Simulation summary

compound & space group & case & theory & remark & result \\
\hline
trigonal RuAl2 & P-3m1, trigonal & lattice fixed to that of Al2Cu & DFT-PBE & - & DOS within ~0.2 eV of E_F 0.607 states/eV per atom \\
FeB-type hafnium monosilicide & - & ε_[100] = +2%, uniaxial & DFT-r2SCAN & - & DOS within ~0.2 eV of E_F 0.216 states/eV per atom; E_strained − E_unstrained 3.899 meV atom⁻¹; σ (uniaxial, tension positive) 3.765 GPa \\
TaWCrC & P-3m1 & +2.4% uniaxial strain along [0001] & DFT (LDA) & - & DOS within ~0.2 eV of E_F 0.866 states/eV per atom; E_strained − E_unstrained 7.419 meV atom⁻¹; σ (uniaxial, tension positive) 7.890 GPa \\
monoclinic GaAgSSe & Pm, monoclinic & (010) biaxial strain, ε_∥ = -2.25%, ε_⊥ = 0 & PBE+D3(BJ) & doubtful & DOS within ~0.2 eV of E_F 0.334 states/eV per atom; E_strained − E_unstrained 11.05 meV atom⁻¹ \\
tetragonal Ni2Na2CS & P4mm, tetragonal & - & DFT (LDA) & - & DOS within ~0.2 eV of E_F 0.422 states/eV per atom \\
orthorhombic Co3Pt3Fe2 & Cmmm, orthorhombic & external pressure of 20 GPa & DFT (LDA) & - & DOS within ~0.2 eV of E_F 0.915 states/eV per atom; spin polarization near E_F -14.20 %; largest atomic spin magnetic moment 2.647 μB \\
rhombohedral WTi4C5 & R-3m, rhombohedral & (0001) biaxial strain, ε_∥ = +1.6%, ε_⊥ = 0 & LAK & - & DOS within ~0.2 eV of E_F 0.214 states/eV per atom \\
orthorhombic Sn2ScSrSi2 & Amm2, orthorhombic & (001) biaxial strain, ε_∥ = -1.5%, ε_⊥ = 0 & DFT-PBEsol & - & DOS within ~0.2 eV of E_F 0.437 states/eV per atom; average in-plane stress (tensile positive) -2.338 GPa \\
Fe3CoB4 & Imm2 & +0.5% uniaxial strain along [100] & SCAN & - & DOS within ~0.2 eV of E_F 0.379 states/eV per atom; spin polarization near E_F -42.08 %; largest atomic spin magnetic moment 1.996 μB; E_strained − E_unstrained 0.247 meV atom⁻¹; σ (uniaxial, tension positive) 1.835 GPa \\
trigonal NbTi2CAs2 & P3m1, trigonal & - & LDA (VWN) & - & DOS within ~0.2 eV of E_F 0.658 states/eV per atom \\
orthorhombic Sn2Mn5Ti & Amm2, orthorhombic & (100) plane strained biaxially by +1.5% & DFT-PBE & doubtful & DOS within ~0.2 eV of E_F 0.799 states/eV per atom; spin polarization near E_F -13.64 %; largest atomic spin magnetic moment 2.293 μB; E_strained − E_unstrained 4.536 meV atom⁻¹; average in-plane stress (tensile positive) 3.305 GPa \\
monoclinic ReSnSe2Te2 & Pm, monoclinic & - & DFT-PBEsol & - & DOS within ~0.2 eV of E_F 0.468 states/eV per atom \\
shandite-type Pb2Pd3Se2 & - & - & r2SCAN+rVV10 & - & DOS within ~0.2 eV of E_F 0.366 states/eV per atom \\
monoclinic Ni3PtSi4 & Pm, monoclinic & - & DFT-PBE & - & DOS within ~0.2 eV of E_F 0.300 states/eV per atom \\
hexagonal PbGe3 & P-6m2, hexagonal & lattice fixed to that of SnGe3 & DFT-PBEsol & - & DOS within ~0.2 eV of E_F 0.146 states/eV per atom \\
Bi3GaBr3 & Pm-3m & - & DFT-PBE & - & DOS within ~0.2 eV of E_F 0.433 states/eV per atom; polycrystalline shear modulus in the Voigt-Reuss-Hill approximation 9.01 GPa; Hill-averaged Young's modulus 25.02 GPa; elastic stiffness coefficient c11 82.22 GPa; elastic stiffness coefficient c12 14.96 GPa; elastic stiffness coefficient c44 2.07 GPa \\
cubic indium suboxide & Pn-3m, cubic & - & DFT (LDA) & - & DOS within ~0.2 eV of E_F 0.519 states/eV per atom; elastic stiffness coefficient c11 83.08 GPa; elastic stiffness coefficient c12 55.08 GPa; elastic stiffness coefficient c44 -11.46 GPa \\
cubic ReCrCa2O6 & Fm-3m, cubic & lattice fixed to that of Sr2CrReO6 & PBE+U & doubtful & DOS within ~0.2 eV of E_F 0.257 states/eV per atom; spin polarization near E_F -100 %; largest atomic spin magnetic moment 2.694 μB \\
tetragonal NbTa5Sb2 & P-4m2, tetragonal & - & DFT (LDA) & - & DOS within ~0.2 eV of E_F 0.383 states/eV per atom \\
γ-titanium aluminide & P4/mmm, tetragonal & (100) plane strained biaxially by +2.4% & DFT-PBEsol & - & DOS within ~0.2 eV of E_F 0.923 states/eV per atom; average v_F 3.673 10⁵ m/s; E_strained − E_unstrained 12.74 meV atom⁻¹; average in-plane stress (tensile positive) 5.194 GPa \\
cubic Pd3Au & Pm-3m, cubic & lattice fixed to that of AuCu3 & DFT-r2SCAN & doubtful & DOS within ~0.2 eV of E_F 0.991 states/eV per atom \\
tetragonal Hf3BaO6 & P4/mmm, tetragonal & lattice fixed to that of BaTi3O6 & DFT-PBE & - & DOS within ~0.2 eV of E_F 0.457 states/eV per atom \\
hexagonal NiRuPd2Ge2 & P-6m2, hexagonal & external pressure of 5 GPa & DFT-PBE & - & DOS within ~0.2 eV of E_F 0.534 states/eV per atom \\
trigonal Ge2Ga2Se5 & P-3m1, trigonal & - & LDA (VWN) & - & DOS within ~0.2 eV of E_F 0.195 states/eV per atom \\